Simulation summary

F6NiZr [No. 225], -1.5% (001) biaxial strain | PET-OMat-S (machine-learned potential) | strain energy 5.333 meV per atom | mean in-plane normal stress in the tension-positive convention -3.610 GPa
zinc-blende ZnS [F-43m], +3% shear strain between [110] and [001] | Stillinger-Weber (force field) | strain energy 1.354 meV per atom | shearing stress 0.748 GPa